Sn<sub>3</sub>ZrHf<sub>2</sub>Se<sub>12</sub>, 2D sheet by DFT (PBEsol) (remark: doubtful: it includes the strain energy of another functional's geometry) -> ΔH<sub>f</sub> -0.8 eV atom⁻¹
(11-20) Sc<sub>3</sub>C<sub>2</sub>F surface in P-3m1, trigonal, 6.6 Å film by DFT (PBEsol) -> average nearest-neighbor distance ⟨d<sub>NN</sub>⟩ 2.115 Å, height difference between the highest and lowest nuclei in the film 4.735 Å, minimum interatomic distance 2.057 Å
NbYO<sub>4</sub> in P2<sub>1</sub>, monoclinic, neutral missing Nb atom (v<sub>Nb</sub>), 24-atom cell, from the pure elements by DFT (PBE) -> formation enthalpy 14.3 eV
Al<sub>2</sub>ScGaO<sub>6</sub> in R3, rhombohedral by r2SCAN meta-GGA (remark: doubtful: it includes the strain energy of another functional's geometry) -> alloy formation enthalpy from the R3 parent compounds GaAl<sub>3</sub>O<sub>6</sub> and GaSc<sub>3</sub>O<sub>6</sub> 35.78 meV atom⁻¹
Ta<sub>3</sub>Hf in Cmmm, orthorhombic by PET-MAD-S 1.6 (machine-learned potential) -> ΔH<sub>f</sub> 0.1 eV atom⁻¹
GaIn<sub>5</sub>P<sub>5</sub>Sb in P3m1, trigonal, substitutional Sn impurity at the Ga site (Sn<sub>Ga</sub>), 1 in 4 by DFT (PBE) (remark: doubtful: the moment doesn't fit the electron count, so bands are partly filled on this k-mesh) -> calculated electronic gap between occupied and empty levels 0.000 eV
(100) Si<sub>5</sub>C<sub>3</sub>Ge<sub>2</sub> surface in C2, monoclinic, 11.4 Å film by RPBE -> CBM depth below vacuum 4.0 eV
ZrGeO4 in C2/m, (100) surface, 16.9 Å film by DFT (PBEsol) -> surface energy per unit area 0.6 J/m2
TiVGeSi3 in C2 by DFT (PBE) -> atomic volume 14 Å³ per atom
NiFeI<sub>4</sub>, substitutional Te impurity at the I site (Te<sub>I</sub>) (next to 3 Ni) in a sheet, 6.25% Te by revPBE (remark: doubtful: the moment doesn't fit the electron count, so bands are partly filled on this k-mesh) -> total magnetization of the cell 21.22 Bohr magnetons, maximum site-projected spin moment 3.343 Bohr magnetons
PbAu<sub>2</sub>Ca<sub>2</sub> in P4/mbm, tetragonal by revPBE+D3(BJ) -> near-Fermi-level density of states (DOS, window half-width ≈ 0.4 eV) 0.442 states/eV per atom
(10-11) In<sub>2</sub>Na surface in P6/mmm, hexagonal, 11.1 Å film by DFT (PBE) -> near-Fermi-level density of states (DOS, window half-width ≈ 0.2 eV) 0.475 states/eV per atom